bixbyite diindium trioxide (space group Ia-3), O-site N adjacent to In-site Ti, charge +3, spin 1/2, on the In site with 6 O at a mean 2.19 Å, about C1 symmetry, nucleus: In with 5 O at 2.10 to 2.16 Å, 3.53 Å from the atom with the most spin
functional: HSE06
remark: the isotropic part lacks core polarization
principal ¹¹⁵In hyperfine coupling constant of smallest magnitude: 2.21 MHz
indium-115 hyperfine tensor eigenvalue with the second-largest absolute value: 2.69 MHz
¹¹⁵In hyperfine A-tensor eigenvalue with the largest absolute value: 9.28 MHz